crystal; case; functional; remark; log10 of the forward rate constant in s⁻¹ (200 °C); log10 of the forward rate constant in s⁻¹ (300 °C); log10 of the forward rate constant in s⁻¹ (400 °C); log10 of the backward rate constant in s⁻¹ (300 °C, per site at unit coverages)
the reaction HCOOH* → HCOO* + H* on Ir(111) precovered with 2.9 CH2CHCH2 per nm²; 1.03 nm² cell; harmonic transition-state theory on r2SCAN+rVV10//rev-vdW-DF2; the same calculation in rev-vdW-DF2 missed its lab check on clean surfaces' barriers; 12.5; 12.6; 12.6; 4.8